DFT results

Calculations on Co5FeGa6 (space group Immm, no. 71) with PET-OMat-S (machine-learned potential) yield a B0 of 172 GPa.
With r2SCAN, we obtain for PSnTe3 (space group Pm, no. 6) (Pm site ordering, fraction of unlike pairs = 67%) (remark: doubtful) a total-energy difference E − E(ordered P21/m) of 19.09 meV per atom.
Calculations on ordered Al0.5Ga0.5S (space group Cm, no. 8) (fixed AlGaSe2 cell) with vdW-DF2 yield a harmonic mean of the directional hole effective masses of 0.831 m₀.
Calculations on Ta2TiW6 (space group P-31m, no. 162) with EAM (force field) yield a B0 of 242 GPa.
Calculations on CaNbO2 (space group R-3m, no. 166) with PBEsol+DMFT yield a theoretical Eg of 0.00 eV.
With PBEsol, we obtain for CoNb5Zn4 (space group P4/mmm, no. 123) a shear sound speed (polycrystalline) of 2.816 km/s and a θD from elastic constants of 379.4 K.
With r2SCAN, we obtain for AlFe2O6Sc (space group P4/mmm, no. 123) a mass density of 4.517 g/cm³, a ⟨dNN⟩ of 2.007 Å, an a of 5.268 Å, a lattice constant c of 3.704 Å and a mean bond length between the Sc site and its 12 nearest neighbours of 2.595 Å.
With r2SCAN, we obtain for RhZr2 (space group I4/mmm, no. 139) a mass density of 8.195 g/cm³, a ⟨dNN⟩ of 2.852 Å, an a of 3.303 Å, a lattice constant c of 10.60 Å and a mean bond length between the Zr site and its 14 nearest neighbours of 3.138 Å.
As measured, Y2O3 (cubic, Ia-3) has a band gap of 5.6 eV. With sX-LDA, we obtain for hexagonal yttrium oxide (space group P-3m1, no. 164) a theoretical Eg of 5.61 eV.
With PET-OMat-S (machine-learned potential), we obtain for Hf5Pd3 (space group P4/mmm, no. 123) (remark: without LO-TO splitting) a highest Γ-point phonon frequency of 155 cm⁻¹.
Calculations on BGaMn (space group Cmmm, no. 65) with optB86b-vdW yield a D(E) averaged from about 0.2 eV below to about 0.2 eV above EF of 0.466 states/eV per atom.
With HSE06, we obtain for Mg2Pt9Ru (space group P4/mmm, no. 123) a volume per atom of 14.9 Å³ per atom.
With r²SCAN+D4, we obtain for BaLa5O8 (space group I-4) a formation energy from the elements of -3.38 eV atom⁻¹.
Calculations on B1 yttrium nitride ([001] axis strained uniaxially by +1.5%) with MS2 yield an E_strained − E_unstrained of 2.768 meV per atom and a σ (uniaxial, tension positive) of 4.139 GPa.
Calculations on Bi2IInS4 (space group C2/m, no. 12) (under biaxial strain of +1.5% in the (001) plane) with r2SCAN yield a volume per atom of 28.3 Å³ per atom.
Calculations on YSi2 (space group C2/m) with LDA yield a shear sound speed (polycrystalline) of 3.819 km/s and a θD from elastic constants of 475.3 K.
With r2SCAN, we obtain for Al7PSb6 (space group I-4m2, no. 119) ([100] axis strained uniaxially by +1.5%) an E_strained − E_unstrained of 1.767 meV per atom and a σ (uniaxial, tension positive) of 1.325 GPa.
Calculations on Co3Ni (space group P-6m2, no. 187) ((0001)-plane biaxial strain: +1%, cell clamped out of plane) with WC yield a D(E) averaged from about 0.2 eV below to about 0.2 eV above EF of 0.993 states/eV per atom, an average band velocity magnitude at EF of 2.972 10⁵ m/s, a spin polarization near the Fermi level of -68.48 % and a highest spin magnetic moment among all atomic sites of 1.698 μB.
Calculations on Ag15Pt (space group P-6m2, no. 187) with GFN1-xTB (tight binding) yield a B0 of 118 GPa.
Calculations on Ag3Ti2 (space group I4/mmm, no. 139) with PBEsol yield a magnetization M of 0.26 μB/atom.
With rev-vdW-DF2, we obtain for Zn2LiGaSe4 (space group Amm2) (remark: doubtful: the gap is so narrow that the bands may be crossed or inverted) a theoretical Eg of 0.08 eV.
Calculations on HoSH (space group P-6m2) with BEEF-vdW yield a formation energy from the elements of -1.33 eV atom⁻¹.
With vdW-DF2, we obtain for Ca2CoO3 (space group Immm, no. 71) a magnetization M of 0.17 μB/atom.
With PET-OMat-S (machine-learned potential), we obtain for Al4CuPt5 (space group P4/mmm, no. 123) a volume per atom of 14.5 Å³ per atom.
Calculations on As3Nb2P3Ta3V (space group C2, no. 5) ([001] axis strained uniaxially by +3%) with r2SCAN yield a volume per atom of 16.5 Å³ per atom.
With PBEsol, we obtain for EuLiP (space group P63/mmc) a magnetization M of 2.33 μB/atom.
With r2SCAN, we obtain for Cd3SeTe5Zn3 (space group P2/m, no. 10) (under 3 GPa pressure) an a of 7.076 Å, a lattice parameter b of 4.065 Å, a lattice constant c of 10.02 Å, a mass density of 7.208 g/cm³, a ⟨dNN⟩ of 2.783 Å and a shortest Zn–neighbor distance in the first coordination shell of 2.713 Å.
With r2SCAN, we obtain for AlLaZn3 (space group I4mm, no. 107) ([110] axis strained uniaxially by -0.8%) an a of 4.329 Å, a lattice constant c of 10.48 Å, a mass density of 6.121 g/cm³, a ⟨dNN⟩ of 2.685 Å, a shortest Al–neighbor distance in the first coordination shell of 2.517 Å and a longest center-to-vertex distance in the Al coordination polyhedron of 2.567 Å.
Calculations on Br5Ca4Sb (space group C2/m, no. 12) ([010] axis strained uniaxially by +3%) with HSE06 yield a theoretical lowest direct bandgap of 2.420 eV, a harmonic mean of the directional hole effective masses of 0.621 m₀, an E_strained − E_unstrained of 3.731 meV per atom and a σ (uniaxial, tension positive) of 1.150 GPa.
Calculations on Li2MnSe4Si (space group I-4, no. 82) with PBEsol yield a magnetization M of 0.00 μB/atom.
With r²SCAN-L, we obtain for Ni2VZn3 (space group P4/mmm, no. 123) (fixed NbNi2Zn3 cell) a D(E) averaged from about 0.2 eV below to about 0.2 eV above EF of 0.615 states/eV per atom.
With PBEsol, we obtain for Al6AuNiPt2 (space group P3m1, no. 156) a theoretical Eg of 0.00 eV.